DFT results

With r2SCAN on r2SCAN+rVV10 geometries, we obtain for a C atom (in C5H4; bonded to H and 2 C, and to Cu of the surface; one of 4 alike) of the adsorbed product of the step C5H5* → C5H4* + H* (earlier: Cp is adsorbed alone) on bare Cu(111) (coverage 1.14 per nm²) (remark: the product may have lower forms) an atoms-in-molecules (AIM) charge on C in the ground state of -0.20 e, a Bader charge on C in the core-hole state, including the charge of the hole of -1.24 e, an extra electrons in the adsorbate's Bader volumes with the core hole relative to the ground state (overestimate of charge transfer) of 0.74 and a range of initial-state C 1s core-level shifts among like atoms (max − min) of 0.20 eV.

Calculations on a C atom (in C11H10Co2O5; bonded to O and Co; one of 5 alike) of the adsorbed product of the step CCTBA → CO* + C11H10Co2O5* (CCTBA dissociates at its Co-C bond) on pristine (0001) facet of α-phase Al2O3 (adsorbed at a surface density of 0.73 × 10¹⁴ per cm²) with r2SCAN on r2SCAN+rVV10 geometries (remark: the product may have lower forms; less sure, as electrons probably drifted into a level that the hole pulls down) yield a Bader charge on C in the core-hole state, including the charge of the hole of 0.31 e and an extra electrons in the adsorbate's Bader volumes with the core hole relative to the ground state (overestimate of charge transfer) of 0.17.

With r2SCAN on r2SCAN+rVV10 geometries, we obtain for a C atom (bonded to 3 H and B, and to Ti of the surface; one of 2 alike) of intact adsorbed BMe3 on pristine TiN(100) (adsorbed at a surface density of 0.86 × 10¹⁴ per cm²) (remark: the hole is probably overscreened in this small cell) a Bader charge on C in the core-hole state, including the charge of the hole of -1.40 e and an extra electrons in the adsorbate's Bader volumes with the core hole relative to the ground state (overestimate of charge transfer) of 0.35.

Calculations on a C atom (in C4H10AlO; bonded to 3 H and Al) of the adsorbed product of the step O-H* + AlMe2(OiPr) → O-AlMe(OiPr)* + CH4 on hydroxylated β-Ga2O3(010), with 5.8 terminal OH and 5.8 bridging OH per nm² (coverage 0.73 per nm²) with r2SCAN on r2SCAN+rVV10 geometries (remark: the product may have lower forms) yield an atoms-in-molecules (AIM) charge on C in the ground state of -0.68 e, a Bader charge on C in the core-hole state, including the charge of the hole of -1.32 e and an extra electrons in the adsorbate's Bader volumes with the core hole relative to the ground state (overestimate of charge transfer) of 0.13.